Task: estimate the harmonic transition-state theory on RPBE//rev-vdW-DF2 result for the reaction EtCpH* → (EtCp)* + H* on Si-terminated NiSi2(111) precovered with 13.0 Si per nm² (1.15 nm² cell, EtCpH: 1-ethylcyclopentadiene) (remark: the surface itself rearranges; the barrier may be too high, as the path starts above the reactants' lowest state).
Answer: 200 °C forward rate constant, log10(k/s⁻¹) 3.2, 300 °C forward rate constant, log10(k/s⁻¹) 5.2 and 400 °C forward rate constant, log10(k/s⁻¹) 6.6